InGaZnO4 (space group P2/m, No. 10), W_In-Li_Zn pair, cation-ordered structure, lowest-energy configuration for each charge state by HSE06 (remark: the supercell may bias an open shell's anisotropy; its two charges lie on unlike sites or axes; it may have changed its form; not checked against measurements) -> transition level above the valence band top at +2% biaxial strain in the (001) plane (+2/+1) 2.324 eV
the gas-phase dissociative ionization e⁻ + MgEtCl → MgEt + Cl⁺ + 2 e⁻ by PBE0-D3(BJ)//ωB97X-D3(BJ) (remark: not checked against measurements) -> thermochemical threshold energy at 0 K 17.70 eV
reaction 2 Ru(chd)(CO)3(g) + 3 SiH4(g) → Ru2Si3(s) + 2 C6H6(g) + 6 CO(g) + 8 H2(g), chd: 1,3-cyclohexadiene by rev-vdW-DF2 (remark: this method missed its lab check, putting depositions too far uphill) -> electronic reaction energy 1.60 eV, reaction free energy with each gas at 1 bar (200 °C) -6.01 eV, reaction free energy with each gas at 1 bar (300 °C) -7.39 eV, reaction free energy with each gas at 1 bar (400 °C) -8.79 eV
gaseous W(PF3), name: (trifluorophosphine)tungsten by r2SCAN-D4//ωB97X-D3(BJ) (remark: not checked against measurements; a ground state's spin is unsure) -> vertical electron affinity 1.01 eV, adiabatic electron affinity 1.32 eV
gaseous MoCp(OH)⁺, cation of: (cyclopentadienyl)(hydroxo)molybdenum by ωB97M-V//ωB97X-D3(BJ) -> ground-state spin multiplicity 4
gaseous PdF4, name: palladium tetrafluoride by B2GP-PLYP-D3(BJ)//ωB97X-D3(BJ) (remark: not checked against measurements; a ground state's spin is unsure) -> adiabatic ionization energy (the cation is in loosely held pieces) 13.59 eV
hydroxylated (101) face of α-cristobalite (SiO2) bearing 4.9 Q³ silanols per nm², etch step (*O)TiF3 + HF(g) → *OH + TiF4(g) (HF breaking the last Ti-O back bond; once the site has reacted with 2 HF; Ti in place of the reacting Si atom; the site also has a dative bond to *OH), 1.63 nm² supercell by HSE06-D3(BJ)//r2SCAN+rVV10 with a ωB97M-V cluster correction (remark: r2SCAN+rVV10 missed its lab check on barriers; a better way to the gas may need less; a higher saddle may lie on the way) -> overall barrier (largest rise from any state to a later one, desorption included) 1.05 eV
BiSbTe3 (space group P2/m, No. 10), Hf_Bi, ordered alloy by DD-RSH-CAM (remark: a further charge may be stable; this method missed its lab check) -> highest stable charge 1 e, lowest stable charge 0.00 e
GeH4/Si(100)-(2×1) with OH and H on opposite ends of each dimer and every OH on the same side of the row, molecularly adsorbed at 0.85 per nm² by r2SCAN+rVV10 -> deformation energy of the surface 0.02 eV, deformation energy of the adsorbate 0.00 eV, interaction energy of the deformed adsorbate and surface -0.27 eV, nonlocal dispersion term of the adsorption energy -0.16 eV, zero-point energy change on adsorption 0.04 eV, highest harmonic wavenumber of the adsorbate 2183 cm-1
otherwise H-passivated Ge(001) 2×1 strained −3.0% in plane, reaction Cl* + H* → HCl(g) (recombinative desorption) at neighbouring atoms of two dimers in one row (Ge-Cl and Ge-H), surface cell area 2.41 nm² by transition-state theory on r2SCAN+rVV10 (remark: this method missed its lab check on barriers; a lower path may exist; the products lie above the transition state; the saddle may be that of another motion) -> log10 of the rate constant of crossing the barrier in s⁻¹ (300 °C) -3.5, log10 of the rate constant of crossing the barrier in s⁻¹ (400 °C) -0.8, log10 of the rate constant of crossing the barrier in s⁻¹ (500 °C) 1.2
a free-standing (111) film of 5 cation layers cut from monoclinic (P21/c) Hf0.5Zr0.5O2, Hf and Zr in alternate planes, 2×1 cell, bare by r2SCAN+rVV10 (remark: not checked against measurements) -> effective coordination number in cation layer 1 (counted from the surface, mean of both faces) 5.55, effective coordination number in cation layer 2 (counted from the surface, mean of both faces) 6.7, effective coordination number in cation layer 3 (counted from the surface, mean of both faces) 6.7
Si28B6P4O75 glass (a borophosphosilicate with Si, B and P in the atomic proportions 14:3:2), one CH4 molecule by r2SCAN+rVV10 (remark: not checked against measurements; the glass is a bond-switching model; in some cells counted from a lower form of the glass, or the gas only turns or shifts at the saddle) -> barrier to permeation (highest point of the easiest path through the glass, relative to the free gas, median over 5 cells) 1.26 eV, barrier to permeation with zero-point energy (highest point of the easiest path through the glass, relative to the free gas, median over 5 cells) 1.41 eV, barrier to diffusion (highest point of the easiest path through the glass, relative to the lowest site, median over 5 cells) 1.49 eV, barrier to diffusion with zero-point energy (highest point of the easiest path through the glass, relative to the lowest site, median over 5 cells) 1.57 eV
isolated Mg⁰–Cu⁰ atom pair, lowest electronic state found, interaction energy divided by the bare nuclear Coulomb repulsion by scalar-relativistic r2SCAN (remark: not checked against measurements) -> screening function (0.15 Å apart) 0.348, screening function (0.2 Å apart) 0.266, screening function (0.25 Å apart) 0.212, screening function (0.3 Å apart) 0.167, screening function (0.35 Å apart) 0.131, screening function (0.4 Å apart) 0.104
OH/NH-covered β-Si3N4(0001), with 6.0 OH nm⁻² and 6.0 NH nm⁻², reaction O-H* + Mo(NMe2)4 → O-Mo(NMe2)3* + HNMe2 (Mo(NMe2)4 = tetrakis(dimethylamido)molybdenum), 1.50 nm² surface unit cell, gas-phase pressure of 10 Pa by transition-state theory on rev-vdW-DF2//r2SCAN+rVV10 (remark: this method missed its lab check on sticking probabilities; from a constrained structure, not a true saddle; the slab has a lower form; with estimated vibrations) -> log10 of the net rate per site in s⁻¹, ignoring competing reactions (150 °C) -2.4, log10 of the net rate per site in s⁻¹, ignoring competing reactions (250 °C) -2.7, log10 of the net rate per site in s⁻¹, ignoring competing reactions (350 °C) -2.9, log10 of the net rate per site in s⁻¹, ignoring competing reactions (450 °C) -3.0
gas-phase reaction Cr(dmap)3 → Cr(dmap)2 + dmap, dmap: 1-dimethylamino-2-propoxo by a collision-limit estimate on r2SCAN-D4//PBE0-D3(BJ) (remark: not checked against measurements) -> log10 of an upper bound on the high-pressure rate constant in s⁻¹ (200 °C) -7.6, log10 of an upper bound on the high-pressure rate constant in s⁻¹ (300 °C) -2.4, log10 of an upper bound on the high-pressure rate constant in s⁻¹ (400 °C) 1.3
gaseous AlPhCl2, name: dichloro(phenyl)aluminium by ωB97M-V//ωB97X-D3(BJ) -> change in the cation's energy on relaxing from the neutral's geometry -0.23 eV